Simulation summary

Calculations on amorphous Zr78La22 oxide with r2SCAN+rVV10 (remark: a learned potential made the glass) yield a Born effective charge averaged over La atoms of 4.33 e, a Born effective charge averaged over O atoms of -2.60 e and a Born effective charge averaged over Zr atoms of 5.09 e.
With r2SCAN+rVV10, we obtain for melt-quenched amorphous Te-S-Si-As (30 at.% S, 15 at.% Si and 5 at.% As, balance Te) (remark: a learned potential made the glass; the alloy has partly unmixed) a Born effective charge averaged over As atoms of 1.48 e, a Born effective charge averaged over S atoms of -1.48 e, a Born effective charge averaged over Si atoms of 2.59 e and a Born effective charge averaged over Te atoms of -0.03 e.
Calculations on melt-quenched amorphous titanium aluminum zirconium silicon oxide (Ti0.59Al0.18Zr0.18Si0.05O1.91) with r2SCAN+rVV10 (remark: a learned potential made the glass) yield a Born effective charge averaged over Al atoms of 3.18 e, a Born effective charge averaged over O atoms of -2.41 e, a Born effective charge averaged over Si atoms of 3.70 e, a Born effective charge averaged over Ti atoms of 4.90 e and a Born effective charge averaged over Zr atoms of 5.33 e.
With r2SCAN+rVV10, we obtain for amorphous Ge32Se44S24 (remark: a learned potential made the glass) a Born effective charge averaged over Ge atoms of 2.40 e, a Born effective charge averaged over S atoms of -1.35 e and a Born effective charge averaged over Se atoms of -1.01 e.
Calculations on amorphous La62Hf38 oxynitride with 35% N with r2SCAN+rVV10 (remark: a learned potential made the glass) yield a Born effective charge averaged over Hf atoms of 4.25 e, a Born effective charge averaged over La atoms of 4.10 e, a Born effective charge averaged over N atoms of -3.21 e and a Born effective charge averaged over O atoms of -2.70 e.
With r2SCAN+rVV10, we obtain for melt-quenched amorphous IZO (In:Zn = 77:23) (remark: a learned potential made the glass) a Born effective charge averaged over In atoms of 3.23 e, a Born effective charge averaged over O atoms of -2.15 e and a Born effective charge averaged over Zn atoms of 2.16 e.
With r2SCAN+rVV10, we obtain for melt-quenched amorphous aluminum silicon phosphorus oxide (Al0.49Si0.32P0.19O1.85) (remark: a learned potential made the glass) a Born effective charge averaged over Al atoms of 2.75 e, a Born effective charge averaged over O atoms of -1.64 e, a Born effective charge averaged over P atoms of 3.54 e and a Born effective charge averaged over Si atoms of 3.20 e.
Calculations on melt-quenched amorphous SiAlON (22.8 at.% Si, 14 at.% Al, 57 at.% O and 6.3 at.% N) with r2SCAN+rVV10 (remark: a learned potential made the glass) yield a Born effective charge averaged over Al atoms of 2.76 e, a Born effective charge averaged over N atoms of -2.02 e, a Born effective charge averaged over O atoms of -1.73 e and a Born effective charge averaged over Si atoms of 3.18 e.
Calculations on melt-quenched amorphous indium tungsten zinc oxide (In0.71W0.16Zn0.13O1.675) with r2SCAN+rVV10 (remark: a learned potential made the glass) yield a Born effective charge averaged over In atoms of 3.38 e, a Born effective charge averaged over O atoms of -2.19 e, a Born effective charge averaged over W atoms of 6.15 e and a Born effective charge averaged over Zn atoms of 2.19 e.
With r2SCAN+rVV10, we obtain for melt-quenched amorphous Se-Ge-S-Te (22 at.% Ge, 7 at.% S and 5 at.% Te, balance Se) (remark: a learned potential made the glass) a Born effective charge averaged over Ge atoms of 2.41 e, a Born effective charge averaged over S atoms of -1.41 e, a Born effective charge averaged over Se atoms of -0.70 e and a Born effective charge averaged over Te atoms of 0.53 e.
With r2SCAN+rVV10, we obtain for amorphous As16Ge15Te69 (remark: a learned potential made the glass) a Born effective charge averaged over As atoms of 1.09 e, a Born effective charge averaged over Ge atoms of 2.08 e and a Born effective charge averaged over Te atoms of -0.69 e.
With r2SCAN+rVV10, we obtain for melt-quenched amorphous titanium aluminum oxide (Ti0.71Al0.29O1.855) (remark: a learned potential made the glass) a Born effective charge averaged over Al atoms of 3.29 e, a Born effective charge averaged over O atoms of -2.40 e and a Born effective charge averaged over Ti atoms of 4.93 e.
Calculations on melt-quenched amorphous Hf-Al-O (cation ratio Hf:Al = 89:11) with r2SCAN+rVV10 (remark: a learned potential made the glass) yield a Born effective charge averaged over Al atoms of 2.98 e, a Born effective charge averaged over Hf atoms of 4.95 e and a Born effective charge averaged over O atoms of -2.43 e.
With r2SCAN+rVV10, we obtain for amorphous Hf35Al31Si26Zr8 oxide (remark: a learned potential made the glass) a Born effective charge averaged over Al atoms of 2.91 e, a Born effective charge averaged over Hf atoms of 4.66 e, a Born effective charge averaged over O atoms of -2.06 e, a Born effective charge averaged over Si atoms of 3.39 e and a Born effective charge averaged over Zr atoms of 4.67 e.
Calculations on melt-quenched amorphous aluminum calcium silicon oxide (Al0.52Ca0.35Si0.13O1.39) with r2SCAN+rVV10 (remark: a learned potential made the glass) yield a Born effective charge averaged over Al atoms of 2.59 e, a Born effective charge averaged over Ca atoms of 2.33 e, a Born effective charge averaged over O atoms of -1.84 e and a Born effective charge averaged over Si atoms of 3.02 e.
Calculations on melt-quenched amorphous SiSrAlZrON (12 at.% Si, 11.1 at.% Sr, 9.9 at.% Al, 9.9 at.% Zr, 32 at.% O and 25.1 at.% N) with r2SCAN+rVV10 (remark: a learned potential made the glass) yield a Born effective charge averaged over Al atoms of 2.66 e, a Born effective charge averaged over N atoms of -2.56 e, a Born effective charge averaged over O atoms of -2.13 e, a Born effective charge averaged over Si atoms of 3.08 e, a Born effective charge averaged over Sr atoms of 2.55 e and a Born effective charge averaged over Zr atoms of 4.26 e.